r2SCAN ΔSCF on r2SCAN+rVV10 geometries gives a C atom (in C4FeO4; bonded to O and Fe; one of 4 alike) of the adsorbed product of the step Fe(CO)5 → Fe(CO)4* + CO on hydroxylated monoclinic HfO2(-111), with 2.3 terminal OH and 2.3 bridging OH per nm² (coverage 0.76 per nm²) (remark: not checked against measurements; the product may have lower forms) an initial-state part of the C 1s shift (relative to C bonded to O and Fe in gaseous Fe(CO)5, a mean over 5 such atoms) of -0.30 eV.
LAK on r2SCAN geometries gives an O atom (bonded to 2 In and 1 Ga; 2.50 Å from the defect) at interstitial H (charge +1; as a hydroxyl; nearest metals Zn at 2.4 Å, In at 2.6 Å, In at 2.7 Å, Zn at 2.9 Å and Zn at 3.0 Å) in non-crystalline In–Ga–Zn oxide with [In]:[Ga]:[Zn] = 1:1:2 (remark: such values missed their lab check; a learned potential made the glass) a ¹⁷O quadrupole coupling constant (C_Q) of 4.12 MHz.